DFT results

In2GaAl2Sb5 (indium gallium aluminum antimonide) (R3m), (11-20) facet, 9.0 Å thick film
functional: PBE
valence band maximum below the vacuum level: 4.69 eV